DFT results

cubic Ba$_{2}$HfZrO$_{6}$ in #225, (001) biaxial strain, ε$_{∥}$ = -3%, ε$_{⊥}$ = 0 by r2SCAN+rVV10 -> computed direct band gap 3.947 eV